First-principles data

When an O atom (bonded to 1 In, 1 Ga and 1 Zn; 2.60 Å from the defect) at an O vacancy holding two H (charge 0; as two H on metals; the missing O was bonded to 2 In and 1 Ga; nearest metals Ga at 1.7 Å, In at 2.0 Å, In at 2.4 Å, Ga at 3.3 Å and Zn at 3.8 Å) in underdense amorphous InGaZnO4 of density 4.75 g/cm³ is calculated with HSE06 on r2SCAN geometries (remark: such values missed their lab check; a learned potential made the glass), the ¹⁷O QCC (C_Q) is 4.10 MHz.